Computed values

InAl4PSb4 [I-4]
functional: r²SCAN0
computed bandgap energy: 2.6 eV

C2H10N2S5 [P21212]
functional: HSE06+D3(BJ)
computed bandgap energy: 2.1 eV

monoclinic FeRuP4 [P2/m, No. 10], +1% isotropic strain within the (001) plane
functional: PBEsol
computed bandgap energy: 0.2 eV

antifluorite Mg2Ge [Fm-3m], +2% uniaxial strain along [001], other dimensions held
functional: MN12-SX
computed bandgap energy: 0.7 eV
measured: unstrained Mg2Ge (antifluorite, Fm-3m): band gap 0.54 eV (298 K)